revTPSS predicts that orthorhombic Nb2TiZrB8 in Cmmm has a near-Fermi-level density of states (DOS, window half-width ≈ 0.4 eV) of 0.257 states/eV per atom.

GGA-PBEsol predicts that rhombohedral InScF6 in R-3 (remark: doubtful) has a mean atomic volume of 16.2 Å3/atom.

LDA gives the (110) surface of cubic CoFeBeSi in F-43m (t_film = 7.5 Å) (remark: doubtful) a near-Fermi-level density of states (DOS, window half-width ≈ 0.2 eV) of 0.889 states/eV per atom.

GGA-PBE predicts that a neutral Al vacancy in spinel Al2CdO4 (28 atoms per supercell) has a total spin magnetic moment of the cell of 3 μ_B and a highest spin magnetic moment among all atomic sites of 0.362 μ_B.